- Ge(110):H with one H on every top-layer Ge atom, plus 1.5 adsorbed H per nm², 1.36 nm^2 surface supercell: r2SCAN+rVV10 (remark: a rebuilt layer, which a real surface needn't reach) number of broken back bonds in the cell 1
- amorphous In-Ga-O with In:Ga = 1:5, O atom (neighbours Ga at 1.84 Å (which has 4 O), Ga at 1.98 Å (3 O), In at 2.22 Å (6 O); 3.14 Å from the defect) at an O vacancy (charge 0; the missing O was bonded to 1 In and 2 Ga; nearest metals In at 1.8 Å, Ga at 1.8 Å, Ga at 3.0 Å, Ga at 3.1 Å and Ga at 3.5 Å), 1 eV broadening, energies calibrated against the measured ZnO peak: LAK with a full core hole on r2SCAN geometries (remark: not checked against measurements; a learned potential made the glass) peak cross-section of the O K-edge absorption (1st of 3 peaks) 1.09 Mb, peak cross-section of the O K-edge absorption (2nd of 3 peaks) 0.72 Mb, peak cross-section of the O K-edge absorption (3rd of 3 peaks) 0.44 Mb
- gas-phase protolysis Ta(N(CH3)2)5 + CH3CH(CH3)OH → Ta(CH3CH(CH3)O)(N(CH3)2)4 + HN(CH3)2: ωB97M-V//ωB97X-D3(BJ) Eckart tunneling factor at the highest transition state (100 °C) 1, Eckart tunneling factor at the highest transition state (200 °C) 1, Eckart tunneling factor at the highest transition state (300 °C) 1, Eckart tunneling factor at the highest transition state (400 °C) 1
- pristine GaAs(110), surface As atom (bonded to 3 Ga, and to B of the adsorbate; 0.2 Å below the adsorbate-free surface's top heavy atom) beside intact adsorbed BF3, surface coverage 0.74 nm⁻²: PBEsol ΔSCF on r2SCAN+rVV10 geometries (remark: its lab check passed, but had no case like this) core-level As 3d5/2 binding-energy shift (relative to the substrate's own line) 0.12 eV
- α-cristobalite SiO2(101) with 4.9 single silanols per nm², reaction O-Mn(C5H5)* + NH3 → O-Mn(NH2)* + CpH (co-reactant's ligand exchange; following O-H* + MnCp2 → O-Mn(C5H5)* + CpH; the grafted Mn is bonded to one O and one OH of the surface), 1.63 nm² cell: rev-vdW-DF2//r2SCAN+rVV10 (remark: r2SCAN+rVV10 missed its lab check on barriers; the reference surface isn't in its lowest form) activation barrier (from the adsorbed state) 1.22 eV, transition-state energy (relative to the separated reactants) 0.34 eV, reverse barrier (from the adsorbed products) 0.56 eV, overall barrier (largest rise from any state to a later one, desorption included) 1.29 eV
- bare Pt(111), C atom (in CO; bonded to O, and to 2 Pt of the surface) of the adsorbed product of the step CoCp(CO)2 → Co(C5H5)(CO)* + CO*, coverage 0.94 per nm²: r2SCAN ΔSCF on r2SCAN+rVV10 geometries (remark: not checked against measurements; not fully relaxed in its magnetic state; the product may have lower forms) core-level C 1s binding-energy shift (relative to C bonded to O and Co in gaseous CoCp(CO)2, after adding the adsorbate-free surface's work function) -0.97 eV, initial-state part of the C 1s shift (relative to C bonded to O and Co in gaseous CoCp(CO)2, after adding the adsorbate-free surface's work function) 1.82 eV, final-state (screening) part of the C 1s shift (relative to C bonded to O and Co in gaseous CoCp(CO)2, after adding the adsorbate-free surface's work function) -2.79 eV
- monoclinic ZrO2 (P21/c), Ga on Zr's site next to Nb on Zr's site, charge 0, atom: Nb with 7 O at 1.93 to 2.33 Å, part of the defect: PBEsol ΔSCF on r2SCAN geometries (remark: such values missed their lab check, which had only other elements) core-level Nb 3d binding-energy shift (relative to Nb on Zr's site at charge +1) -0.37 eV
- clean amorphous Al₂O₃ surface, etch step *AlCl2 + HCl(g) → *AlCl2-Cl + H (on 1 O) (HCl splitting its H-Cl bond; once the site has reacted with 2 HCl), at a site with one Al that starts bonded to O at 1.84, O at 1.87, O at 1.90, Cl at 2.12 and Cl at 2.39 Å, 1.11 nm² cell: r2SCAN+rVV10 (remark: one patch of a glass that a learned potential made) zero-point correction to the activation barrier (from the adsorbed state) 0.02 eV, zero-point correction to the transition-state energy (relative to the separated reactants) 0.04 eV, zero-point correction to the adsorption energy before reaction 0.02 eV, zero-point correction to the reaction energy (from the separated reactants to the product) 0.10 eV
- reaction Co(Me-amd)2* → Co(CH3NC(CH2)NCH3)(Me-amd)* + H* on Si-terminated CoSi2(111) precovered with 6.1 Co per nm², 1.49 nm² cell, Me-amd: N,N'-dimethylacetamidinate: optB88-vdW//rev-vdW-DF2 (remark: the same calculation in rev-vdW-DF2 missed its lab check on clean surfaces' barriers; the program warned about an electronic state) activation barrier from the adsorbed reactant 0.61 eV, energy of the transition state relative to the gas-phase reactant -3.53 eV
- F/Si(100)-(2×1) with F-Si-Si-F dimers, etch step (*Si)2(*SiF)SiF + CF2(g) → (*Si)(*SiF)SiF-CF2-*Si (CF2 inserting into the Si-Si back bond), supercell cross-section 1.18 nm²: HSE06-D3(BJ)//r2SCAN+rVV10 (remark: r2SCAN+rVV10 missed its lab check on barriers; a barrierless path may exist; a lower path may exist) activation barrier (from the adsorbed state) 0.39 eV, transition-state energy (relative to the separated reactants) 0.15 eV, reverse barrier 1.79 eV, overall barrier (largest rise from any state to a later one) 0.39 eV
- bare Ru(0001), C atom (bonded to 3 H and C; one of 3 alike) of intact adsorbed dicobalt hexacarbonyl tert-butylacetylene, coverage 0.63 per nm²: RPBE ΔSCF on r2SCAN+rVV10 geometries (remark: its lab check passed, but had no case like this; partly dissociated, with a bond stretched by over 18%; a charge-transfer final state, so the main line may lie higher) core-level C 1s binding energy (from the Fermi level, calibrated to one measured line) 284.01 eV
- O-deficient site (V_O) with 2 H added, close to the a-Al₂O₃/a-InGa₃Zn₂O₈ interface, distance from interface 1 into the amorphous Al₂O₃: 0.7 Å: HSE (remark: one site in one model; includes a wider rearrangement of the stack; an unsure charge correction; a lower structure may be missing; the passivant doesn't stay bonded at the defect; a nearby site is lower; a lower state of another sort isn't counted; not checked against measurements) passivation reaction energy (negative if exothermic) exchanging atoms with H2 molecules (Fermi level at mid-gap of amorphous InGa3Zn2O8) -3.27 eV
- cubic C (Fd3̄m), sulfur-hydrogen pair (S_C–Hᵢ), ground-state configuration in each charge state: HSE relaxation volume (charge +1, Fermi level at the valence band top) 9.8 Å³, relaxation volume (charge +1, Fermi level at the conduction band bottom) 10.7 Å³, slope of the formation energy with tensile biaxial strain in the (001) plane (charge +1, Fermi level at the valence band top) -506 meV/%, slope of the formation energy with tensile strain under uniaxial stress along [110] (charge +1, Fermi level at the valence band top, minimum over orientations) -298 meV/%, slope of the formation energy with tensile strain under uniaxial stress along [110] (charge +1, Fermi level at the valence band top, maximum over orientations) -203 meV/%
- monolayer AlInS₂Se in the α-In₂Se₃ structure (bottom to top: S-Al-Se-In-S), polar AbBaC arrangement on the lattice of the polar form, which has its tetrahedrally coordinated metal below: LDA (remark: not checked against measurements) energy relative to the polar form -13.32 meV per 5-atom cell
- cubic ordered Mg₀.₇₅Cd₀.₂₅Te (P4̄3m), substitutional niobium impurity at the cadmium site (NbCd), chemically ordered alloy: DD-RSH-CAM distance from the Nb atom to its nearest neighbour, Te (charge -1) 2.85 Å, displacement of the Nb atom from the lattice site (charge -1) 0.01 Å
- amorphous InGaZnO_x (In/Ga/Zn molar ratio 3/2/1), In atom (with a share of the trapped electrons; neighbours O at 2.13, 2.14, 2.35, 2.37 and 2.48 Å; nearest metal In at 2.98 Å; 5.54 Å from the defect) at interstitial H (charge -1; as a hydroxyl; nearest metals Ga at 2.5 Å, Ga at 2.6 Å, Ga at 2.6 Å, In at 2.8 Å and In at 2.8 Å): LAK ΔSCF on r2SCAN geometries (remark: not checked against measurements; a learned potential made the glass; it may ionize in a larger cell; metals trap two of the electrons, and in HSE06 such forms are almost never as stable as charge +1; includes a lasting rearrangement of the glass; without the cell's charged background, about 0.2 eV higher per unit of positive charge) core-level In 3d binding-energy shift (relative to its element's mean in the defect-free film) -0.51 eV
- HfO₂(1̄11) (monoclinic, hydroxylated, terminal OH 2.3/nm², bridging OH 2.3/nm²), band of the bend of OH bonded to two Hf (mixed with the motion of the slab's own bonds; the 5th highest in wavenumber of 5 such; one mode per cell) at the reacting site before the step O-H* + RuCp2 → O-Ru(C5H5)* + CpH, supercell cross-section 1.3 nm²: rev-vdW-DF2 (remark: not checked against measurements) infrared intensity (per cell, field normal to the surface) 21 km/mol
- the reaction Al(CH3)3* → Al(CH3)2* + CH3* on Al-terminated θ-CuAl2(001) precovered with 2.2 hfac per nm², 1.83 nm² cell, hfac: hexafluoroacetylacetonate: optB88-vdW//rev-vdW-DF2 (remark: the same calculation in rev-vdW-DF2 missed its lab check on clean surfaces' barriers; the layer rearranges into a lower form than its reference; the surface itself rearranges; the layer has a lower arrangement that the search missed; counts from the reactant's rearranged layer; the search may have missed a lower arrangement of the layer) reverse activation barrier from the separately adsorbed products 0.93 eV
- a bilayer of α-In2Se3-type In2S3 (fourfold side up) on α-In2Se3-type In2S3 (fourfold side down) in AbBcA BaCcB stacking, at +4% biaxial strain, sites lettered from the bottom, anions in capitals: LDA (remark: not checked against measurements) interlayer spacing between the facing atomic planes 2.646 Å, electrostatic potential step (vacuum above minus below) -4.7 mV, interlayer shear mode of rigid layers 19.2 cm-1, interlayer breathing mode of rigid layers 29.0 cm-1, mean electrostatic potential at the upper layer's atoms minus the lower's -3.1 mV
- amorphous Ga-Zn-O with Ga:Zn = 2:1, O atom (bonded to 1 Ga and 3 Zn; 3.03 Å from the defect) at an O vacancy (charge 0; the missing O was bonded to 2 Ga and 2 Zn; nearest metals Zn at 1.6 Å, Zn at 1.6 Å, Ga at 1.9 Å, Ga at 2.5 Å and Ga at 3.5 Å): LAK on r2SCAN geometries (remark: such values missed their lab check; a learned potential made the glass) quadrupole coupling C_Q of ¹⁷O -1.40 MHz
- anion-substituted WZ AlN ([As] = 2.08% of anions), Al₄₈N₄₇As periodic cell, no epitaxial constraint, relaxed lattice: HSE static permittivity perpendicular to c (at fixed strain) 7.93, static permittivity along c (at fixed strain) 9.53
- W substituting for Ru at the coincidence interface of RuAl(110) with O-terminated α-quartz SiO2(0001), one solute atom per 1.26 nm², matched at 10:6 surface cells, rotated by 0°, SiO2 strained by 1.1% and -1%: r²SCAN (remark: this method missed its lab check; an idealized interface, with no sites tried inside the SiO2; the partner has distorted; may not be fully relaxed; the host has moments that may be an artifact; the interface was relaxed in a higher electronic state; the conductor would break within itself first; the fracture surfaces are metastable; the bare oxygen-rich face may have a lower form) Rice-Wang change in the work of separation per solute atom (negative if embrittling) (solute on the RuAl fracture surface) 0.23 eV, change in the work of separation per area (solute on the RuAl fracture surface) 0.03 J/m²
- gaseous GeMe3(NHMe), name: trimethyl(methylamino)germane: G0W0@ωB97X-D3(BJ)//ωB97X-D3(BJ) binding energy of occupied level 1 (counted from the highest, with levels of like energy grouped) 8.6 eV, binding energy of occupied level 2 (counted from the highest, with levels of like energy grouped) 10.7 eV, binding energy of occupied level 3 (counted from the highest, with levels of like energy grouped) 11.6 eV, binding energy of occupied level 4 (counted from the highest, with levels of like energy grouped) 13.7 eV, binding energy of occupied level 5 (counted from the highest, with levels of like energy grouped) 13.9 eV, binding energy of occupied level 6 (counted from the highest, with levels of like energy grouped) 14.3 eV
- cubic ordered Ga₀.₇₅Al₀.₂₅P (P4̄3m), substitutional chromium impurity at the aluminum site (CrAl), chemically ordered alloy: r²SCAN distance from the Cr atom to its nearest neighbour, P (charge +1) 2.32 Å, displacement of the Cr atom from the lattice site (charge +1) 0.01 Å, distance from the Cr atom to its nearest neighbour, P (charge 0) 2.35 Å, displacement of the Cr atom from the lattice site (charge 0) 0.10 Å, distance from the Cr atom to its nearest neighbour, P (charge -1) 2.38 Å, displacement of the Cr atom from the lattice site (charge -1) 0.00 Å